Calculated properties

Calculations on ordered W0.5Mo0.5C (P63/mmc, No. 194) (+0.75% biaxial strain parallel to (0001)) with PBEsol yield an average volume per atom of 10.4 Å^3/atom.